Computed values

compound, symmetry, system, method, result, lab value
SOD-zinc(II) oxide, -, -, HSE06, calculated least direct gap 2.68 eV; density 4.62 g/cm³, "ZnO (P63mc): band gap = 3.37 eV (300 K); ZnO (hexagonal, P63mc): density = 5.66 g/cm³"
Li1 S2 Sc1, #166, -, r2SCAN, density 2.69 g/cm³; energy above competing phases -83 meV/atom; cohesive energy 4.90 eV/atom, -
B2 O9 W2, #155, -, G₀W₀@r²SCAN, calculated band gap by G0W0 3.50 eV, -
Cu4 O24 Tc1 V6 W1, #14, -, r²SCAN+U+rVV10, density 5.43 g/cm³; energy above competing phases 56 meV/atom, -
La6 O12 Pa1, #148, -, r2SCAN, volume 16.8 Å³ per atom, -
LiCuAl, Imma, (103) surface, r2SCAN, work function 4.02 eV, -
PdCr2O6, P2/m, -, r2SCAN, formation energy -1.59 eV per atom, -
normal spinel magnesium aluminum oxide, -, -, r²SCAN+rVV10, bulk modulus 203 GPa, "bulk modulus = 195 GPa (spinel, isothermal)"